Zr3VTa6Si8 in P1 by hybrid DFT (HSE06) => theoretical energy band gap 0.0 eV
Au in Fm-3m, +1.5% biaxial strain in the (111) plane by rSCAN => DOS near EF (about ±0.2 eV) 0.271 states/eV per atom, mean carrier speed at the Fermi energy 14.31 10⁵ m/s, average in-plane stress (tensile positive) 1.441 GPa